Simulation summary

According to RPBE//rev-vdW-DF2, the reaction AlH3F* → AlH3* + F* on Ru(0001) (remark: this method puts whole depositions too far uphill) has a reaction energy (each species adsorbed separately) of 2.00 eV.